Calculated properties

DFT-PBEsol run on intermetallic TiMo2 [I4/mmm], (110) surface plane, 8.8 Å thick film finished: workfunction = 4.57 eV
hybrid DFT (HSE06) run on intermetallic Sc5Ru4In [P4/mmm], (110) surface plane, 4.5 Å thick film finished: workfunction = 3.46 eV
DFT (r2SCAN) run on intermetallic CaLaRh4In2 [P-6m2], (11-20) surface plane, 4.5 Å thick film finished: workfunction = 3.41 eV
DFT (r2SCAN) run on intermetallic Y3ScIn4 [P4/mmm], (110) surface plane, 7.7 Å thick film finished: workfunction = 3.79 eV
hybrid DFT (HSE06) run on intermetallic RhCo [P-3m1], (10-10) surface plane, 9.0 Å thick film (remark: doubtful: the cells may be in different spin or electronic states, so their differences needn't come from the stated change) finished: workfunction = 4.49 eV
hybrid DFT (HSE06) run on intermetallic MgYbGa4 [P-6m2], (11-20) surface plane, 8.7 Å thick film finished: workfunction = 3.97 eV
mBEEF run on intermetallic AgCu2 [I4/mmm], (110) surface plane, 5.7 Å thick film finished: workfunction = 4.52 eV
DFT-PBEsol run on gold antimonide Au8Sb [I4/mmm], (110) surface plane, 12.6 Å thick film finished: workfunction = 5.10 eV
hybrid DFT (HSE06) run on titanium niobium antimonide Ti2NbSb [P4/mmm], (110) surface plane, 4.9 Å thick film finished: workfunction = 4.27 eV
DFT (r2SCAN) run on intermetallic MgScCu2Ga2 [P-3m1], (11-20) surface plane, 6.4 Å thick film finished: workfunction = 4.39 eV
hybrid DFT (HSE06) run on francium palladium telluride Fr2Pd3Te4 [Fmmm], (110) surface plane, 8.9 Å thick film finished: workfunction = 3.40 eV
WC run on intermetallic AuCuIn4 [P4/mmm], (101) surface plane, 3.7 Å thick film finished: workfunction = 3.90 eV
DFT (r2SCAN) run on Co3Al2B2 [Cmmm], (100) surface, 4.4 Å film (remark: doubtful: the cell's symmetry or starting geometry may have kept it from a lower structure) finished: workfunction = 4.68 eV
hybrid DFT (HSE06) run on intermetallic HfPd2Cu [I4/mmm], (100) surface plane, 3.9 Å thick film finished: workfunction = 4.22 eV
DFT-PBEsol run on scandium iron indium germanide Sc3FeIn3Ge2 [P-62m], (10-10) surface plane, 18.3 Å thick film finished: workfunction = 3.58 eV
DFT (r2SCAN) run on bismuth antimonide Bi5Sb7, thin film exposing the (010) face, t_film ≈ 13 Å, surface ∥ parent {11-20}_hex, Sn replacing the outermost Sb finished: workfunction = 4.06 eV
DFT-PBEsol run on NiAs-type TiS, (11-20) surface plane, 8.0 Å thick film finished: workfunction = 3.73 eV
DFT (LDA) run on intermetallic Hf5Ga [Cmmm], (010) surface plane, 6.5 Å thick film finished: workfunction = 4.25 eV
optB86b-vdW run on tantalum tin platinum sulfide TaSnPtS6 [Cm], isolated sheet, number of layers: 1 (remark: doubtful) finished: workfunction = 5.39 eV
r2SCAN+rVV10 run on MgAg2Cu [I-4m2], (100) surface, 3.9 Å film (remark: doubtful) finished: workfunction = 4.03 eV
DFT (r2SCAN) run on intermetallic V2MoCr [Fm-3m], (110) surface plane, 6.3 Å thick film finished: workfunction = 4.83 eV
DFT-PBEsol run on Au2Al, (110) film, about 10 Å thick, with Hg for the outermost Au finished: workfunction = 4.61 eV
SOGGA run on intermetallic Sr6MgAg [I4/mmm], (100) surface plane, 14.3 Å thick film finished: workfunction = 2.66 eV
hybrid DFT (HSE06) run on intermetallic Sc2Pt5Zn, thin film exposing the (100) face, slab thickness of about 8 Å, indexed in the ordered cell, Pt atoms nearest the surface replaced with Rh finished: workfunction = 3.94 eV
DFT (r2SCAN) run on WSnS2Te2 [Cm], isolated sheet, 3-layer-thick film (remark: doubtful) finished: workfunction = 5.42 eV
DFT-PBEsol run on neodymium rhodium germanide NdRh2Ge2 [I4/mmm], (100) surface plane, 6.2 Å thick film finished: workfunction = 4.00 eV
vdW-DF2 run on ZrRhGe [Pnma], (010) surface, 6.0 Å film (remark: doubtful: the cells may differ in a second way, such as a distortion that only some of them made, so their differences needn't come from the stated change) finished: workfunction = 4.13 eV
DFT (r2SCAN) run on strontium platinum tin arsenide SrPt2SnAs [P21/m], (010) surface plane, 8.9 Å thick film finished: workfunction = 4.02 eV
DFT (r2SCAN) run on ScAgP2Se6, Bi dopant on a Se site (Bi_Se) in a sheet, substituted fraction x = 1/18 (remark: doubtful) finished: workfunction = 5.18 eV
DFT (LDA) run on cobalt nickel silicide CoNiSi4 [Pmmn], (100) surface plane, 3.8 Å thick film finished: workfunction = 4.81 eV
r2SCAN+D3(BJ) run on yttrium copper oxide Y2Cu2O5 [C2/m], (100) surface plane, 5.7 Å thick film finished: workfunction = 4.96 eV
hybrid DFT (HSE06) run on intermetallic Mg5Pd [P4/mmm], (101) surface plane, 12.4 Å thick film finished: workfunction = 3.57 eV